compound  space group  system  theory  remark  result
hexagonal Y2TeS  P63/mmc, no. 194  N_S center, 1 in every 8 substituted  MS-B86bl  -  N(E) within ~0.4 eV of EF 0.299 states/eV per atom
TaMo2C  -  (11-20)-oriented slab, thickness t ≈ 8 Å (ordered-cell indices), V substitution at the outermost Mo sites  r²SCAN  doubtful  work function φ 3.70 eV
MgFe4Sn6  I-42m  (100) surface, 9.8 Å film  r²SCAN+rVV10  doubtful: it includes the strain energy of another functional's geometry  surface energy σ 0.96 J m⁻²
monoclinic Sr3MgIn  C2/c, no. 15  -  TM  -  N(E) within ~0.4 eV of EF 0.753 states/eV per atom
RuCo2NiRh2Al6  Pmm2  -  MACE-MPA-0 (machine-learned potential)  -  polycrystalline transverse sound velocity 3.846 km s⁻¹; θD^el 545.8 K
rhombohedral CoCu6Al (11-20) surface  R-3m, no. 166  8.0 Å slab  HISS  -  calculated bandgap energy 0.00 eV
tetragonal CaCoSi  P4/nmm, no. 129  Mn_Co center, 1 in every 8 substituted  r²SCAN+rVV10  -  substitution energy 0.77 eV
orthorhombic Sr2ZnPAs  Cmc21, no. 36  -  HSE06  doubtful  electron effective mass m* 0.20 mₑ
tetragonal germanium ditelluride  I-42d, no. 122  -  LDA  -  average volume per atom 31.0 Å^3/atom
CaPt4Si2  P42/mnm  Na substituting for Ca, 1 in 4  AM05  -  N(E) within ~0.4 eV of EF 0.406 states/eV per atom
tetragonal Ba2EuNbO6  I4/m, no. 87  V_O[0] center (4-fold site), vs. pure elements, 30 atoms/cell  r²SCAN  doubtful: the run may have ended in a false, metastable or unconverged electronic or spin state  defect formation energy 3.83 eV
tetragonal Cs4RuO4  I4/m, no. 87  -  r²SCAN+D3(BJ)  not the ground state  magnetic moment 0.22 μ_B/atom
cubic HfIrCuAl  F-43m, no. 216  -  PBEsol  -  calculated bandgap energy 0.00 eV
tetragonal SrIrCoB2 (100) surface  I-4m2, no. 119  3.7 Å slab  BEEF-vdW  doubtful: it includes the strain energy of another functional's geometry  surface energy σ 1.75 J m⁻²
orthorhombic MgNiSn2 (100) surface  Cmmm, no. 65  6.9 Å slab  MACE-MPA-0 (machine-learned potential)  -  surface energy σ 0.69 J m⁻²
rhombohedral Ti2Ir3Sn2 (11-20) surface  R3m, no. 160  4.4 Å slab  HSE06  doubtful: it includes the strain energy of another functional's geometry  surface energy σ 1.53 J m⁻²